When W<sub>2</sub>Co<sub>2</sub>BAs(100) surface (Pmn2<sub>1</sub>) (5.1 Å film) is calculated with MACE-MPA-0 (machine-learned potential), the E<sub>surf</sub> is 2.52 J m-2. When ordered Mg<sub>0.5</sub>Cd<sub>0.5</sub>S<sub>0.5</sub>Se<sub>0.5</sub>(11-20) surface (P3m1) (6.3 Å film) is calculated with PET-OMat-S (machine-learned potential), the E<sub>surf</sub> is 0.38 J m-2. When RhIrO<sub>4</sub>(010) surface (Cmmm) (9.5 Å film) is calculated with DFT-PBE (remark: doubtful: it includes the strain energy of another functional's geometry), the E<sub>surf</sub> is 1.12 J m-2. When wurtzite GaAs(10-10) surface (P6<sub>3</sub>mc) (7.0 Å film) is calculated with SevenNet-0 (machine-learned potential), the E<sub>surf</sub> is 0.46 J m-2. When GaAs (F-43m) is measured, the surface energy is 0.73 J/m² (single crystal, (110) face, indentation bend fracture).